Computed values

formula, symmetry, case, theory, remark, result
tetragonal MgCd2ZnSe4, I-4, "under biaxial strain of +2.4% in the (001) plane, other dimensions fixed", PET-OMat-S (machine-learned potential), -, E_strained − E_unstrained 9.438 meV per atom; direction-averaged in-plane stress σip (positive for tension) 2.186 GPa
orthorhombic AuTe2I, Pmma, under biaxial strain of -1.5% in the (010) plane, DFT-PBEsol, -, E_strained − E_unstrained 2.695 meV per atom; direction-averaged in-plane stress σip (positive for tension) -0.963 GPa
orthorhombic TlGaTi2S6, Pmm2, uniaxial strain ∥ [100]: -1%, DFT-PBEsol, -, E_strained − E_unstrained 0.552 meV per atom; applied uniaxial stress (σ > 0 for tension) -0.807 GPa
orthorhombic ordered Hf0.5Ti0.5O2, Pmc2_1, "under biaxial strain of +1.5% in the (100) plane, other dimensions fixed", PET-OMAD-S (machine-learned potential), doubtful, E_strained − E_unstrained 4.506 meV per atom; direction-averaged in-plane stress σip (positive for tension) 3.063 GPa
trigonal HfTiVN3, P3m1, under biaxial strain of +0.8% in the (11-20) plane, SevenNet-l3i5 (machine-learned potential), -, E_strained − E_unstrained 1.209 meV per atom; direction-averaged in-plane stress σip (positive for tension) 2.433 GPa
hexagonal GaPb3, P6_3/mmc, under biaxial strain of +1% in the (0001) plane, MACE-MPA-0 (machine-learned potential), -, E_strained − E_unstrained 0.854 meV per atom; direction-averaged in-plane stress σip (positive for tension) 0.458 GPa
tetragonal ordered Ge0.5Si2.5N4, I-4, under biaxial strain of -1% in the (110) plane, DFT-PBEsol, -, E_strained − E_unstrained 3.451 meV per atom; direction-averaged in-plane stress σip (positive for tension) -5.479 GPa
trigonal ordered Ga0.5Al0.5N, P3m1, "under biaxial strain of +2% in the (0001) plane, other dimensions fixed", PBE+D3, -, E_strained − E_unstrained 12.49 meV per atom; direction-averaged in-plane stress σip (positive for tension) 8.845 GPa
orthorhombic Ga2S2Se, Imm2, "under biaxial strain of +2.4% in the (100) plane, other dimensions fixed", DFT-PBE, -, E_strained − E_unstrained 4.378 meV per atom; direction-averaged in-plane stress σip (positive for tension) 1.384 GPa
hexagonal W5MoN6, P-6m2, under biaxial strain of +0.5% in the (0001) plane, PET-OMat-S (machine-learned potential), -, E_strained − E_unstrained 0.865 meV per atom; direction-averaged in-plane stress σip (positive for tension) 2.693 GPa
rhombohedral MgNiO2, R-3m, under biaxial strain of -2.4% in the (0001) plane, MACE-MPA-0 (machine-learned potential), -, E_strained − E_unstrained 13.33 meV per atom; direction-averaged in-plane stress σip (positive for tension) -9.368 GPa
monoclinic ordered Sn0.5Ge0.5O2, P2_1/c, under biaxial strain of -1% in the (001) plane, DFT-PBEsol, -, E_strained − E_unstrained 2.547 meV per atom; direction-averaged in-plane stress σip (positive for tension) -3.486 GPa
tetragonal ordered InSb0.6As0.4, I-4m2, under biaxial strain of -0.75% in the (001) plane, PET-OMat-S (machine-learned potential), -, E_strained − E_unstrained 0.696 meV per atom; direction-averaged in-plane stress σip (positive for tension) -0.444 GPa
NiAgAl2, R3m, +3% biaxial strain in the (0001) plane, MACE-MPA-0 (machine-learned potential), -, E_strained − E_unstrained 12.68 meV per atom; direction-averaged in-plane stress σip (positive for tension) 4.194 GPa
BaSrTi2O6, P4/mmm, -0.75% uniaxial strain along [001], PET-OMat-S (machine-learned potential), -, E_strained − E_unstrained 0.551 meV per atom; applied uniaxial stress (σ > 0 for tension) -1.862 GPa
monoclinic ordered ZnS0.75Se0.25, Pm, uniaxial strain ∥ [001]: +1.5%, Stillinger-Weber (force field), -, E_strained − E_unstrained 1.250 meV per atom; applied uniaxial stress (σ > 0 for tension) 1.302 GPa